Calculated properties

crystal; space group; case; theory; result
GaAlSb2; P-4m2; -; r2SCAN meta-GGA; "density 4.84 g/cm³; energy above competing phases 3 meV/atom; cohesive energy 3.13 eV/atom"
Ni2Co3Y; P6/mmm, #191; (20-21) face; r2SCAN meta-GGA; work function 3.9 eV